[r²SCAN] cubic ruthenium aluminide (RuAl) in Pm-3m, cubic, substrate-free layer, 1.05 nm thick, parallel to the (110) plane, 5 layers of atoms, upper face decorated with ordered fluorine adatoms at an areal density of 7.9 nm⁻² (remark: magnetic here, unlike the bulk, perhaps spuriously; functionals differ widely on its moments): largest local magnetic moment on any atom = 0.47 μB, minimum atomic magnetic moment m_min (negative when opposite to the largest moment) = -0.01 μB, sum of local magnetic moments per 11-atom cell = 1.29 μB
[r²SCAN] hexagonal osmium (Os) in P6₃/mmc, hexagonal, freestanding [2-1-10]-oriented nanowire, 0.44 nm in diameter,, periodic cell containing 3 atoms (remark: magnetic here, unlike the bulk, perhaps spuriously; another spin state competes): largest local magnetic moment on any atom = 0.73 μB, minimum atomic magnetic moment m_min (negative when opposite to the largest moment) = 0.64 μB, sum of local magnetic moments per 3-atom cell = 2.01 μB
[r²SCAN] cubic rhodium (Rh) in Fm-3m, cubic, substrate-free layer, 0.76 nm thick, parallel to the (100) plane, 4 layers of atoms, upper face decorated with ordered hydrogen adatoms at an areal density of 6.9 nm⁻² (remark: magnetic here, unlike the bulk, perhaps spuriously; functionals differ widely on its moments): largest local magnetic moment on any atom = 0.60 μB, minimum atomic magnetic moment m_min (negative when opposite to the largest moment) = 0.00 μB, sum of local magnetic moments per 9-atom cell = 2.38 μB
[r²SCAN] cubic silicon (Si) in Fd-3m, cubic, decohesion at a (111) layer of tin atoms substituting for silicon, 1.95 Sn atoms/nm² (1 per 4 primitive surface cells), charge-neutral supercell, cleaved between atomic layers 2.36 Å apart: maximum local magnetic moment at a rigid opening of 1.4 Å = 0.10 μB, maximum local magnetic moment at a rigid opening of 2.2 Å = 0.30 μB, largest site magnetic moment with the two halves moved rigidly far apart = 0.33 μB
[r²SCAN] tetragonal titanium aluminide (TiAl) in P4/mmm, tetragonal, freestanding [110]-oriented nanowire, 0.6 nm in diameter,, indices of the four-atom cell, 5 atoms per repeat, as Al3Ti2 (remark: magnetic here, unlike the bulk, perhaps spuriously; another spin state competes): largest local magnetic moment on any atom = 1.23 μB, minimum atomic magnetic moment m_min (negative when opposite to the largest moment) = -0.02 μB, sum of local magnetic moments per 5-atom cell = 2.22 μB
[r²SCAN] hexagonal ruthenium (Ru) in P6₃/mmc, hexagonal, freestanding [2-1-10]-oriented nanowire, 0.62 nm in diameter,, periodic cell containing 6 atoms (remark: magnetic here, unlike the bulk, perhaps spuriously; functionals differ widely on its moments): largest local magnetic moment on any atom = 0.52 μB, minimum atomic magnetic moment m_min (negative when opposite to the largest moment) = -0.18 μB, sum of local magnetic moments per 6-atom cell = 1.80 μB
[r²SCAN] cubic tantalum (Ta) in Im-3m, cubic, freestanding [111]-oriented nanowire, 1.73 nm in diameter,, periodic cell containing 37 atoms (remark: magnetic here, unlike the bulk, perhaps spuriously; functionals differ widely on its moments; its moments gain little, and may vanish with more k-points): largest local magnetic moment on any atom = 0.19 μB, minimum atomic magnetic moment m_min (negative when opposite to the largest moment) = -0.19 μB, sum of local magnetic moments per 37-atom cell = 0.00 μB
[r2SCAN on rescaled PBEsol geometries] Co in P63/mmc, free-standing 0.49 nm thick (11-20) film, 4 atomic layers: largest local magnetic moment on any atom = 2.02 μB, minimum atomic magnetic moment m_min (negative when opposite to the largest moment) = 1.82 μB, sum of local magnetic moments per 8-atom cell = 15.36 μB
[PBEsol on rescaled r2SCAN geometries] WC in P-6m2, free-standing 1.54 nm diameter [2-1-10] nanowire, 52 atoms per repeat, as W26C26 (remark: functionals differ widely on its moments; its moments gain little, and may vanish with more k-points): largest local magnetic moment on any atom = 0.00 μB
[PBEsol on rescaled r2SCAN geometries] hexagonal tantalum nitride (TaN) in P-6m2, hexagonal, freestanding [0001]-oriented nanowire, 0.62 nm in diameter,, wire stoichiometry Ta₄N₄, 8 atoms in the 1D unit cell (remark: partly reconstructed from the ideal cut): largest local magnetic moment on any atom = 0.23 μB, minimum atomic magnetic moment m_min (negative when opposite to the largest moment) = -0.23 μB, sum of local magnetic moments per 8-atom cell = 0.00 μB
[PBEsol on rescaled r2SCAN geometries] tetragonal niobium arsenide (NbAs) in I4₁md, tetragonal, freestanding [100]-oriented nanowire, 1.02 nm in diameter,, wire stoichiometry Nb₈As₈, 16 atoms in the 1D unit cell (remark: partly reconstructed from the ideal cut): largest local magnetic moment on any atom = 0.82 μB, minimum atomic magnetic moment m_min (negative when opposite to the largest moment) = -0.03 μB, sum of local magnetic moments per 16-atom cell = 1.53 μB
[RPBE on rescaled PBEsol geometries] cubic cobalt aluminide (CoAl) in Pm-3m, cubic, substrate-free layer, 0.2 nm thick, parallel to the (110) plane, 1-atomic-layer slab: largest local magnetic moment on any atom = 1.24 μB, minimum atomic magnetic moment m_min (negative when opposite to the largest moment) = -0.04 μB, sum of local magnetic moments per 2-atom cell = 1.20 μB
[RPBE on rescaled r2SCAN geometries] cubic iridium (Ir) in Fm-3m, cubic, freestanding [100]-oriented nanowire, 0.84 nm in diameter,, periodic cell containing 15 atoms (remark: the relaxation wasn't fully converged; functionals differ widely on its moments): largest local magnetic moment on any atom = 0.40 μB, minimum atomic magnetic moment m_min (negative when opposite to the largest moment) = -0.12 μB, sum of local magnetic moments per 15-atom cell = 1.65 μB
[r²SCAN] TiN in Fm-3m, free-standing 1.8 nm thick (110) film, 12 atomic layers (remark: magnetic here, unlike the bulk, perhaps spuriously; functionals differ widely on its moments): largest local magnetic moment on any atom = 0.08 μB, minimum atomic magnetic moment m_min (negative when opposite to the largest moment) = -0.08 μB, sum of local magnetic moments per 24-atom cell = 0.00 μB
[r²SCAN] tetragonal niobium phosphide (NbP) in I4₁md, tetragonal, freestanding [100]-oriented nanowire, 1.21 nm in diameter,, wire stoichiometry Nb₁₂P₁₂, 24 atoms in the 1D unit cell (remark: magnetic here, unlike the bulk, perhaps spuriously): largest local magnetic moment on any atom = 0.86 μB, minimum atomic magnetic moment m_min (negative when opposite to the largest moment) = -0.42 μB, sum of local magnetic moments per 24-atom cell = 1.86 μB
[RPBE on rescaled r2SCAN geometries] tetragonal tungsten disilicide (WSi₂) in I4/mmm, tetragonal, freestanding [110]-oriented nanowire, 0.58 nm in diameter,, wire stoichiometry W₃Si₆, 9 atoms in the 1D unit cell (remark: partly reconstructed from the ideal cut): largest local magnetic moment on any atom = 0.33 μB, minimum atomic magnetic moment m_min (negative when opposite to the largest moment) = 0.00 μB, sum of local magnetic moments per 9-atom cell = 0.85 μB